hybrid DFT (HSE06) predicts that the neutral Vac_La defect in La-Ru-Ga compound LaRu2Ga3 (P6/mmm, no. 191) (36-atom supercell) has a density of states within about 0.4 eV of the Fermi level of 0.568 states/eV per atom.
DFT-LDA predicts that the Pt-Pd compound Pt4Pd3 (Immm, no. 71) has a density of states within about 0.2 eV of the Fermi level of 1.990 states/eV per atom.
HISS+SOC predicts that a 2D slab of antimony phosphide (P-1, no. 2) (4-layer-thick film) has a density of states within about 0.2 eV of the Fermi level of 0.118 states/eV per atom.
DFT (r2SCAN) predicts that Ti12Al6CN5 (P-31m) has a density of 4.286 g/cm³, a mean distance to the nearest neighbour of 2.267 Å, a lattice constant a of 5.187 Å, a lattice constant c of 13.61 Å, a mean distance from N to its 6 nearest neighbours of 2.083 Å and a mean distance from C to its 6 nearest neighbours of 2.093 Å.